Calculated properties

We ran r2SCAN on IrV2O6 (P2_1/c, No. 14) and found that its ΔEf is -2.07 eV per atom.
When Sr3LaBi3 (P213) is calculated with r2SCAN+rVV10, the ΔEf is -1.20 eV per atom.
When Ge11S14 (Amm2, No. 38) is calculated with r2SCAN+D4, the ΔEf is -0.31 eV per atom.
We ran r2SCAN on W8N (Fmm2) and found that its ΔEf is -0.03 eV per atom.
We ran HSE06 on LaY(BO3)2 (Pmn2_1, No. 31) and found that its ΔEf is -3.19 eV per atom.
When TlGa3O6 (Cm, No. 8) is calculated with HSE06, the ΔEf is -1.56 eV per atom.
We ran HSE06 on zinc tin nitride (ZnSnN2) (Pmc2_1, No. 26) and found that its ΔEf is 0.02 eV per atom.
We ran r2SCAN+rVV10 on MgBeS2 (I-42d) and found that its ΔEf is -1.39 eV per atom.
When Cs3InSb2 (C2/m, No. 12) is calculated with r2SCAN+rVV10, the ΔEf is -0.61 eV per atom.
When BaB6O10 (P2_1, No. 4) is calculated with r2SCAN, the ΔEf is -2.72 eV per atom.
We ran r2SCAN on Pt5Ge2 (C2/c, No. 15) and found that its ΔEf is -0.36 eV per atom.
We ran r2SCAN on BaAgScTe3 (Pnma, No. 62) and found that its ΔEf is -1.37 eV per atom.
We ran r2SCAN+rVV10 on BaCuTeF (P4/nmm, No. 129) and found that its ΔEf is -2.16 eV per atom.
We ran r2SCAN on CsPt9AgSiSb2 (Amm2, No. 38) and found that its ΔEf is -0.36 eV per atom.
We ran r2SCAN+rVV10 on ZnB4N4 (P-3m1, No. 164) and found that its ΔEf is -1.22 eV per atom.
When vanadium hemicarbide (V2C) (P-3m1, No. 164) is calculated with r2SCAN, the ΔEf is -0.56 eV per atom. When V2C (β, hexagonal, P63/mmc) is measured, the formation enthalpy is -147.4 kJ/mol, or -0.5092 eV/atom (298 K).